ferroelectric t-PbTiO₃(001) (P4mm) between (001)-oriented silver plates with no voltage across them, 17 cation planes thick, ending in TiO2, fcc Ag strained to fit the film, abrupt single-domain model by LDA on r2SCAN+rVV10 geometries (remark: not checked against measurements; the electrode is strained by up to 5.0%; carriers spilled into the film in r2SCAN+rVV10, so barriers and fields reflect a pinned band edge, not the interface) → out-of-plane electric field in the film (negative when opposite to the polarization) -3.2 MV/cm
Mg (space group I4/mmm, No. 139), monocrystalline with (110) top facet, current flow along [11̄1], zero surface specularity by r2SCAN + a Boltzmann size-effect model (remark: in this method it relaxed into a higher symmetry; the lattice has imaginary phonons at 295 K in one or more functionals) → electrical resistivity as a 5 nm thin film at 295 K 10.1 micro-ohm cm, electrical resistivity as a 10 nm thin film at 295 K 7.15 micro-ohm cm, electrical resistivity as a 20 nm thin film at 295 K 5.36 micro-ohm cm
aqueous cleavage of the Si-O bond of Si(CH3)3-OSi(OH)3 (a cluster model of a silylated oxide or low-k film) by NH3, explicit solvation by 3 extra waters, 1 molar etchant, direct channel, not via an adduct by ωB97M-V/C-PCM//B3LYP-D4 (remark: this method missed its lab check) → complexation free energy at 25 °C (reactant complex minus separated reactants) 35.5 kJ mol⁻¹, Gibbs free energy of the transition state (Si–N formation, Si–O cleavage) relative to the separated reactants at 25 °C 124.1 kJ mol⁻¹, relative Gibbs energy of the post-reaction complex (25 °C, separated reactants as zero) 90.7 kJ mol⁻¹
zinc-blende GaSb, sodium interstitial (Naᵢ), each chemical potential set to the energy per atom of the pure element by rev-vdW-DF2 with HSE06 band edges (remark: an unsure finite-size correction; a lower state may be missing; not checked against measurements) → defect formation energy at mid-gap 0.28 eV, stable charge state q at midgap EF 1 e
ZrO₂ (space group P4₂/nmc, No. 137), platinum on the zirconium site (Pt_Zr), dopant-favourable growth limit, (Δμ_Pt, Δμ_Zr) = (0, -8.96) eV with respect to the elements by r2SCAN with HSE06 band edges (remark: not checked against measurements) → formation energy at the VBM for charge state -1 5.48 eV, formation energy at the VBM for charge state -2 8.09 eV, formation energy at the VBM for charge state -3 12.66 eV, formation energy at the VBM for charge state -4 16.36 eV, defect formation energy at mid-gap 1.87 eV
Cu (space group Fm3̄m, No. 225), shear plane (111), shear direction [112̄], isotropic tension held at 2 GPa, remaining stresses relaxed, with the hydrostatically expanded crystal as the stress and strain reference by r²SCAN → shear stress (true) at 13.1% applied shear strain 2.27 GPa, shear stress (true) at 14% applied shear strain 2.27 GPa, shear stress (true) at 15.8% applied shear strain 2.22 GPa, shear stress (true) at 17.5% applied shear strain 2.12 GPa
oxidation by aqueous H₂O₂ of the Si-Si bond at a (100)-like SiH(OH)-Si edge site of the H-terminated Si10 cage model of silicon, reactants plus 3 explicit H2O, etchant conc. 1 M, multistep oxidative route by ωB97M-V/SMD//B3LYP-D4 (remark: this method missed its lab check; the change with temperature is unreliable) → largest free energy barrier at 80 °C measured from the reactants or any preceding minimum 95.4 kJ mol⁻¹, log10 k (Eyring, per bond, k in s⁻¹, 80 °C, 1 M etchant) -1.2
amorphous Al₂O₃ with 7.2×10¹⁴ OH/cm², reaction OH* + pyrrole → NC4H4* + H2O, at a gas pressure of 10 Pa, in a 1.11 nm² simulation cell by transition-state theory on optB88-vdW//r2SCAN+rVV10 (remark: not checked against measurements; one patch of a glass that a learned potential made; other bonds change too; the slab has a lower form) → kB T² d ln k_des/dT for the gaseous product at 250 °C 0.89 eV, log10(k_des/s⁻¹) of the gaseous product at 250 °C 7.9